DFT results

At the HSE06 level, a beryllium-vacancy complex in cubic carbon (Fd3̄m, #227) (charge -3, spin 1/2, about Cs symmetry, nucleus: C with 4 C at 1.52 to 1.56 Å, 1.52 Å from the atom with the most spin, mean of 2 alike) shows an A(¹³C) principal value (smallest in magnitude) of -11.9 MHz, a ¹³C hyperfine principal value A_2 (intermediate in magnitude) of -13.7 MHz, a ¹³C hyperfine principal value A_zz (largest in magnitude) of -14.1 MHz and a core-polarization contribution to the ¹³C isotropic hyperfine coupling constant of 1.61 MHz.

According to optB88-vdW//rev-vdW-DF2, the reaction Al(CH3CH(CH2)CH3)F* → AlF* + CH3CH(CH2)CH3* on Al/Ru-terminated RuAl(110) (remark: the same calculation in rev-vdW-DF2 missed its lab check) has an activation barrier relative to the adsorbed reactant of 0.05 eV.

At the r²SCAN molecular dynamics level, the recoil ejection of Cl from the surface of chlorinated m-HfO₂(1̄11) with 2.3 on-top Cl and 6.9 bridge-site Cl per nm² (1.31 nm² slab at 0 K, Cl launched along the outward normal from 0.47 Å below the top atom, 3 bonds to substrate Hf) (remark: not checked against measurements) shows an estimated residual outward kinetic energy of Cl after escape, for a recoil energy of 6.363 eV of 0.49 eV and an estimated residual outward kinetic energy of Cl after escape, for a recoil energy of 7.36 eV of 1.45 eV.

According to rev-vdW-DF2, the AlH(CH₃)Cl* → AlH(CH₃)* + Cl* step on the (101) face of Al/Cu-terminated θ-CuAl₂ (remark: this method puts whole depositions too far uphill) has a reaction energy with each species adsorbed separately of 0.04 eV.

At the r²SCAN+rVV10 level, the reaction Sn-O + H2O → Sn-OH + H-O of one molecule with one Sn-O bond in amorphous ZnSnO3 (at one 2.15 Å bond picked for a low transition state, with the attacked Sn bonded to 6 O, and the leaving O to 2 Sn and 1 Zn at angles of 102° and 103° to the bond, at the transition state) (remark: a learned potential made the glass; other bonds change too; the attacked bond doesn't fully break) shows a Bader effective charge of the Sn being attacked of 2.52 e, a Bader charge on the leaving O atom of -1.30 e, a Bader effective charge of the O atom originating from the molecule of -1.30 e and a Bader charge of the transferred hydrogen of 0.64 e.

At the PBEsol on HSE06 geometries level, a defect pair of nitrogen substituting for oxygen and nitrogen substituting for oxygen in HZO (Pc, #7) (polar orthorhombic phase with Hf and Zr ordered in alternate (001) planes, defect charge -1, S = 1/2, on the O site having 2 Hf + 1 Zr neighbours at a mean 2.11 Å and the O site having 2 Hf + 2 Zr neighbours at a mean 2.19 Å, roughly C1 symmetry) (remark: this charge is never the stable one) shows a spin population summed over all Hf atoms of 0.01 electrons, a spin population summed over all N atoms of 0.81 electrons, a spin population summed over all O atoms of 0.19 electrons and a spin population summed over all Zr atoms of 0.00 electrons.

According to r²SCAN ΔSCF on r²SCAN+rVV10 geometries, an F atom (in F5W; bonded to W; F-W 1.90 Å; one of 4 alike) of the adsorbed product of the step WF6 → WF5* + F* on bare InP(110) (coverage 0.68 per nm²) (remark: its lab check passed, but had no case like this; the product may have lower forms; less sure, as electrons probably drifted into a level that the hole pulls down) has an E_B(F 1s) (adsorbate-free surface E_vac = 0, calibrated to one experimental line) of 690.26 eV.

At the r²SCAN ΔSCF on r²SCAN+rVV10 geometries level, an O atom (bonded to C; one of 5 alike) of intact adsorbed Mo(CO)6 on bare Cu2O(111) (coverage 0.81 per nm²) (remark: its lab check passed, but had no case like this; another termination may be more stable; the surface is metastable, as it has a lower form; partly dissociated, with a bond stretched by over 18%; includes a rearrangement of the slab; a bond of the surface opens; less sure, as electrons probably drifted into a level that the hole pulls down) shows an E_B(O 1s) (adsorbate-free surface E_vac = 0, calibrated to one experimental line) of 538.35 eV, an O 1s core-level shift with respect to the substrate line of 2.62 eV and a relaxation contribution to the O 1s chemical shift with respect to the substrate peak of 1.04 eV.

According to rev-vdW-DF2, the band of the wag of SH2 bonded to Zn (mixed with the rock of SH2 bonded to Zn; the lower in wavenumber of 2 such; 2 modes per cell) at the reacting site before the step S-H* + HfCl4 → S-HfCl3* + HCl on ZnS(110) (B3 structure) with a partially dissociated H₂S layer (1:1 with surface Zn, one-third present as SH + H) (1.2 nm² surface cell) has a harmonic band position averaged over modes with intensities as weights of 511 1/cm.

At the r²SCAN+rVV10 level, terbium-doped Hf₀.₅Zr₀.₅O₂ in the polar Pca2_1 phase, Tb on 18.8% of cation sites with compensating V_O on 4.69% of O sites (fully relaxed, single Hf₁₃Zr₁₃Tb₆O₆₁ SQS) (remark: the polar phase is strongly distorted; a more distorted form of the stress-free polar phase is lower) shows an ECN of O of 3.3 and a mean bond length around O of 2.151 Å.

At the r2SCAN level, a Zn atom (bonded to 4 O; 2.57 Å from the defect) at interstitial H (charge -1; as H on metal; nearest metals Ga at 1.6 Å, In at 2.2 Å, Zn at 2.6 Å, Zn at 2.7 Å and Ga at 3.6 Å) in amorphous In-Ga-Zn-O (In:Ga:Zn = 1:1:2) (remark: not checked against measurements; a learned potential made the glass; usually not the lowest form at this charge; includes a lasting rearrangement of the glass; without the cell's charged background, about 0.2 eV higher per unit of positive charge; with the core hole its sign may differ) shows an initial-state Zn 1s binding energy relative to the average for zinc in the defect-free film of 0.01 eV and an initial-state Zn 1s core-level binding energy shift relative to the same atom in the defect-free structure of 0.18 eV.

At the r²SCAN+rVV10 level, rhenium cluster containing 5 atoms, supported on molybdenum(110) (non-reacted adsorption configuration) (remark: this method missed its lab check) shows an E(heaped or upright) − E(flat-lying) of 0.93 eV.

According to r2SCAN, beryllium substituting for nickel in cubic nickel monoaluminide (Pm3̄m, #221) (chemical potentials bounded by the elemental phases or spontaneous vacancy formation, competing compounds not considered) (remark: not checked against measurements) has a defect formation energy of dissolved Be, Ni-rich chemical potentials, bulk Be reference of 1.32 eV and a defect formation energy of dissolved Be, Al-rich chemical potentials, bulk Be reference of 0.26 eV.

According to DD-PBE0 on HSE06 geometries, S on Si's site in zinc-blende SiGe (F-43m) (an ordered alloy, charge +1, spin 1/2, about Td symmetry, nucleus: Si with 4 Ge at 2.40 to 2.41 Å, 5.97 Å from the atom with the most spin, mean of 12 alike) has a ∫(ρ↑ − ρ↓) dV over the atom's Voronoi cell of 0.008 electrons.

According to HSE06 on r²SCAN geometries, an O atom (bonded to 2 Ga and 2 Zn; 3.13 Å from the defect) at interstitial H (charge -1; as a hydroxyl; nearest metals Zn at 2.3 Å, Zn at 2.4 Å, Zn at 2.6 Å, Ga at 2.8 Å and Ga at 3.5 Å) in amorphous In-Ga-Zn-O (In:Ga:Zn = 1:2:1) (remark: such values missed their lab check; a learned potential made the glass; metals trap two of the electrons, and in HSE06 such forms are almost never as stable as charge +1; includes a lasting rearrangement of the glass) has a ¹⁷O QCC (C_Q) of -3.88 MHz.

According to B3LYP-D4/C-PCM, transition state 1 in the aqueous-phase Hf–O scission of the HfO₂ model cluster HfF₃-OHf(OH)₃ by H₃PO₄ (3 further explicit waters, etchant at 1 mol/L, a path on which the metal first binds the new group; at this point: Hf-O forms) has a Hf–O_LG distance (LG: leaving group) of 1.956 Å, an imaginary frequency magnitude of 68 1/cm, an interatomic distance r(Hf-O) for the developing bond of 3.209 Å and an angle θ between the incipient bond and the bond to the leaving group (LG) of 71 °.

At the rev-vdW-DF2 level, the reaction W((CH3)3CN)2(N(CH3)2)2(g) + CH3CH2OH(g) → W(s) + 2 CH3NCH2(g) + CH3CHO(g) + 2 CH3CN(g) + 4 CH4(g) (remark: this method missed its lab check, putting depositions too far uphill) shows a ZPE-uncorrected reaction energy (electronic energies only) of 3.80 eV, a Gibbs reaction energy at 200 °C, all gases at 1 bar each of -2.01 eV, a Gibbs reaction energy at 300 °C, all gases at 1 bar each of -3.07 eV and a Gibbs reaction energy at 400 °C, all gases at 1 bar each of -4.12 eV.

At the DD-PBE0 on HSE06 geometries level, a defect pair of a vacancy on the magnesium sublattice and gallium substituting for magnesium in cubic magnesium oxide (Fm3̄m, #225) (charge 0, spin 1/2, about Cs symmetry, nucleus: O with 6 Mg at 2.08 to 2.14 Å, 2.93 Å from the atom with the most spin) (remark: HSE06, which gave the structure, may spread the hole too far) shows an isotropic part of the ¹⁷O hyperfine tensor of -3.15 MHz, an anisotropic part b of the ¹⁷O hyperfine interaction (A∥ = a_iso + 2b) of -4.78 MHz, an eQV_zz/h at the ¹⁷O nucleus of -0.75 MHz and a ∫(ρ↑ − ρ↓) dV over the atom's Voronoi cell of 0.025 electrons.

At the r²SCAN+rVV10 level, the etch step (*Ge)Ge(OH)3 + H2O(g) → *GeH + Ge(OH)4(g) (H2O breaking the last Ge-Ge back bond; once the site has reacted with 2 H2O) on H-terminated Ge(110) (one H per surface Ge atom) (cell area 1.36 nm²) (remark: may include the relief of strain in an etched pit; other bonds change too) shows an outward surface dipole change per cell from before to after the step, with any gas-phase product removed of -0.06 e Å.

At the LAK on r²SCAN geometries level, an In atom (bonded to 5 O; to 6 O without the defect; 3.86 Å from the defect) at an O vacancy (charge +2; the missing O was bonded to 2 In and 2 Zn; nearest metals In at 2.1 Å, Zn at 2.4 Å, In at 2.6 Å, Zn at 2.8 Å and Zn at 2.8 Å) in amorphous In-Ga-Zn oxide (In:Ga:Zn = 5:1:3) (remark: such values missed their lab check, which had only other elements; a learned potential made the glass; includes a lasting rearrangement of the glass) shows a ¹¹⁵In C_Q of 190 MHz.

At the r2SCAN level, a Ga vacancy near the interface of pseudomorphic Al0.25Ga0.75N on GaN(0001) (4.2 Å into the GaN from interface 2, the N face, (000-1), of GaN against Al0.25Ga0.75N, at a site bonded to 4 N, Fermi level at the VBM of GaN, against α-Ga) (remark: one site in one model; not checked against measurements) shows a ΔE_f, charge state 0 of 7.45 eV, a ΔE_f, charge state -1 of 8.39 eV, a ΔE_f, charge state -2 of 9.74 eV and a ΔE_f, charge state -3 of 11.49 eV.

According to collision-limit rate theory on ωB97M-V//ωB97X-D3(BJ), In(CH₃O)₂Cl + CH₃OH → In(CH₃O)₃ + HCl (gas-phase protonolysis) (remark: this method missed its lab check on rates; no saddle was found, and the real rate may be far lower) has a log10 of the upper-bound bimolecular rate constant in cm³/(molecule·s) at 100 °C (high-pressure limit) of -23.6, a log10 of the upper-bound bimolecular rate constant in cm³/(molecule·s) at 200 °C (high-pressure limit) of -20.9, a log10 of the upper-bound bimolecular rate constant in cm³/(molecule·s) at 300 °C (high-pressure limit) of -19.1 and a log10 of the upper-bound bimolecular rate constant in cm³/(molecule·s) at 400 °C (high-pressure limit) of -17.8.

At the HSE06 ΔSCF on r²SCAN+rVV10 geometries level, an O atom (in C8H19O3Ti; bonded to C and Ti; one of 2 alike) of the adsorbed product of the step O-Ti(OtBu)3* + H2O → O-Ti(OH)(OtBu)2* + tBuOH (earlier: Ti(OtBu)4 binds at O-H and loses OtBu as tBuOH) on hydroxylated anatase TiO₂(001) slab with 4.7 terminally bound OH per nm² of surface (surface coverage 0.78 nm⁻²) (remark: its lab check passed, but had no case like this; the real surface's full reconstruction is left out; the product may have lower forms) shows an E_B(O 1s) (adsorbate-free surface E_vac = 0, calibrated to one experimental line) of 536.51 eV and an O 1s core-level shift with respect to the substrate line of 0.76 eV.

According to r²SCAN on HSE06 geometries, lithium substituting for gallium in monoclinic gallium oxide (charge -1, spin 1/2, on the Ga site with 4 O at a mean 1.84 Å, about Cs symmetry, nucleus: Ga with 4 O at 1.83 to 1.86 Å, 4.27 Å from the atom with the most spin) has an e²qQ/h for ⁶⁹Ga of 15.1 MHz and a ∫(ρ↑ − ρ↓) dV over the atom's Voronoi cell of -0.001 electrons.